DFT results

GGA-PBEsol run on cubic BAs, B-site Ni (Ni_B), charge -1, 2 unpaired electrons (remark: from a small supercell, whose images affect the defect strongly; sensitive to a small gap between the defect's levels) finished: Ni–As bond-stretching force constant (4 nearest As neighbours) = 11.2 eV/Å²
GGA-PBEsol run on zinc-blende GaAs (space group F-43m), Ga-site Ni (Ni_Ga), charge -1, 2 unpaired electrons (remark: its small supercell probably lowers the symmetry; from a small supercell, whose images affect the defect strongly; sensitive to a small gap between the defect's levels) finished: Ni–As bond-stretching force constant (4 nearest As neighbours) = 5.7 eV/Å²